1. La2SnS4 [I-42d, No. 122]: r²SCAN+rVV10 frequency of the lowest Γ-point optical mode -55 cm⁻¹, highest zone-centre vibrational frequency including the LO shift 292 cm⁻¹
2. Rb2CdGe4 [Imm2, No. 44]: r²SCAN+rVV10 frequency of the lowest Γ-point optical mode 35 cm⁻¹, highest zone-centre vibrational frequency including the LO shift 270 cm⁻¹